DFT results

an O vacancy with added N near the interface of amorphous Al2O3 on amorphous InGaZnO4, 0.2 Å into the amorphous InGaZnO4 from interface 1 | r²SCAN (remark: one site in one model; not checked against measurements) | binding energy (positive if bound) relative to a free N atom (charge +1 before and after): 3.51 eV | binding energy (positive if bound) relative to a free N atom (charge 0 before and after): 3.83 eV
missing O atom with N added, near the boundary of amorphous SiO<sub>2</sub> on amorphous InGaZnO<sub>4</sub> (model 2), 5.7 Å into the a-SiO<sub>2</sub> from interface 1 | HSE (remark: one site in one model; not checked against measurements) | binding energy (positive if bound) relative to a free N atom (charge +1 before and after): 4.41 eV | binding energy (positive if bound) relative to a free N atom (charge 0 before and after): 4.53 eV | binding energy (positive if bound) relative to a free N atom (Fermi level at the VBM of amorphous InGaZnO4): 1.49 eV | binding energy (positive if bound) relative to a free N atom (Fermi level at mid-gap of amorphous InGaZnO4): 3.86 eV | binding energy (positive if bound) relative to a free N atom (Fermi level at the CBM of amorphous InGaZnO4): 4.66 eV